Computed values

| Formula | Space group | Case | Method | Remark | CBM depth below vacuum [eV] | measured |
|---|---|---|---|---|---|---|
| monoclinic Ba₃MoO₆ (100) surface | C2/m | top layer 2 O, then BaMo, from the bulk band edges | r2SCAN meta-GGA | - | 2.9 | - |
| tetragonal LaNbO₄ (112) surface | I4₁/a | top layer O, then 2 O, from the bulk band edges | HSE06 hybrid DFT | - | 2.3 | - |
| monoclinic Ba₃Si₂As₄ (010) surface | C2/c | top layer Ba, then Ba and 2 As, from the bulk band edges | r²SCAN+rVV10 | - | 2.4 | - |
| trigonal LaSc(PO₄)₂ (0001) surface | P3̄m1 | top layer half a plane of LaO₂, then P, from the bulk band edges | HSE06 hybrid DFT | - | 0.3 | - |
| RuSi2 | Cmce | (001) surface, ending in half a plane of Si over 2 Ru, from the bulk band edges | r2SCAN meta-GGA | - | 3.5 | - |
| monoclinic C₈H₈BF₂LiN₂O₄ (100) surface | P2₁/m | top layer F (out of C₂F), then B, O₂F, 2 C, 2 H, 2 O, 2 H, 2 H, 2 C, Li, 2 C (out of C₂F) and C₂H₂, from the bulk band edges | HSE06 hybrid DFT | - | 3.8 | - |
| M'-TmTaO₄ (001) surface | - | top layer half a plane of O, then O, from the bulk band edges | r2SCAN meta-GGA | 4f levels left out | 3.5 | - |
| tetragonal CuBS₂ (103) surface | I4̄2d | top layer Cu, then S, from the bulk band edges | r2SCAN meta-GGA | - | 3.4 | - |
| monoclinic PtSnSe₄ (100) surface | C2/m | top layer Se, then Se and PtSn, from the bulk band edges | HSE06 hybrid DFT | - | 4.5 | - |
| cubic ThO₂ (110) surface | Fm3̄m | top layer ThO₂, then ThO₂, from the bulk band edges | r2SCAN meta-GGA | - | 0.1 | - |
| CuAlTe2 | I-42d | (102) surface, ending in CuAlTe2 over CuAlTe2, from the bulk band edges | HSE06 hybrid DFT | - | 3.1 | - |
| perovskite YTiO₃ (001) surface | - | top layer 2 O, then O, from the bulk band edges | HSE06 hybrid DFT | - | 1.0 | - |
| Gd2S3-type Y₂O₃ (101) surface | - | top layer Y, then O, from the bulk band edges | HSE06 hybrid DFT | - | 1.1 | Y2O3 (Ia-3): electron affinity = 1.84 eV |
| Cd2BeO3 | Cmc21 | (100) surface, ending in O over Cd, from the bulk band edges | HSE06 hybrid DFT | - | 4.1 | - |
| triclinic Ge₇Si₂₅ (001) surface | P1 | top layer Ge₃Si, then 4 Si, from the bulk band edges | r2SCAN meta-GGA | - | 4.2 | - |
| rhombohedral Ba₆SnNb₄O₁₈ (0001) surface | R3̄m | top layer Ba, then 3 O, from the bulk band edges | r2SCAN meta-GGA | - | 1.4 | - |
| MnTe2S6 | C2/m | (10-1) surface, ending in half a plane of S over half a plane of Te, half a plane of S, half a plane of Mn, half a plane of S, half a plane of Te, half a plane of S and S, from the bulk band edges | HSE06 hybrid DFT | - | 5.2 | - |
| orthorhombic CaV₂O₄ (001) surface | C222₁ | top layer CaO, then O, from the bulk band edges | r²SCAN+U | - | 1.4 | - |
| tetragonal Ca₂FeO₃Cl (102) surface | P4/nmm | top layer O, then Fe, Ca, O and O, from the bulk band edges | HSE06 hybrid DFT | - | 1.5 | - |
| trigonal Ba₃Hf₂TiO₉ (101̄0) surface | P3̄m1 | top layer half a plane of O, then BaTiO, from the bulk band edges | HSE06 hybrid DFT | - | 2.6 | - |
| Ba2CrO4 | Pnma | (001) surface, ending in Ba over 2 O, from the bulk band edges | HSE06 hybrid DFT | - | 0.1 | - |
| monoclinic Ag₂Ga₂Te₃S (001) surface | C2 | top layer Ag, then Te, from the bulk band edges | HSE06 hybrid DFT | - | 4.0 | - |
| orthorhombic Sr₂CuF₆ (001) surface | Cmce | top layer half a plane of F, then 2 F and Sr₂Cu, from the bulk band edges | HSE06 hybrid DFT | - | 3.1 | - |
| monoclinic Ag₂Ga₂Te₃Se (110) surface | C2 | top layer Se, then Ga, from the bulk band edges | HSE06 hybrid DFT | - | 4.4 | - |
| monoclinic Cu₂Ga₂Te₃Se (110) surface | C2 | top layer Cu, then Te and Cu, from the bulk band edges | r²SCAN+rVV10 | - | 4.0 | - |
| tetragonal BaSr₃S₄ (001) surface | P4/mmm | top layer SrS, then SrS and SrS, from the bulk band edges | r²SCAN+rVV10 | - | 2.2 | - |
| triclinic C₁₈H₃₂MnN₂O₈P₂ (111) surface | P1̄ | top layer half a plane of H, then H, from the bulk band edges | HSE06 hybrid DFT | - | 2.7 | - |
| triclinic CuNi₉O₁₀ (22̄1) surface | P1̄ | top layer CuNi₉O₁₀, then CuNi₉O₁₀, from the bulk band edges | r²SCAN+U | - | 3.6 | - |
| LaF3 | P63cm | (11-20) surface, ending in half a plane of F over F, from the bulk band edges | HSE06 hybrid DFT | - | 0.2 | - |
| cubic AgGaCr₄S₈ (110) surface | F4̄3m | top layer S (out of CrS), then Cr (out of CrS), S, AgGaCr₂S₄, S and CrS, from the bulk band edges | r2SCAN meta-GGA | - | 4.7 | - |
| rhombohedral Ca₄PtO₆ (101̄1) surface | R3̄c | top layer O, then 2 Ca, from the bulk band edges | r2SCAN meta-GGA | - | 0.8 | - |
| triclinic BaCuP₂O₇ (001) surface | P1̄ | top layer CuPO₃, then O, from the bulk band edges | HSE06 hybrid DFT | - | 4.2 | - |